Simulation summary

| Crystal | Space group | Theory | Result |
|---|---|---|---|
| hexagonal YAu3Zn2 | P6_3/mmc | r2SCAN | D(E_F) with spin-orbit interaction 0.30 per eV per atom |
| rhombohedral Hf6AlN | R-3 | r2SCAN | D(E_F) with spin-orbit interaction 0.78 per eV per atom; cohesive energy E_c including the spin-orbit interaction 6.13 eV/atom |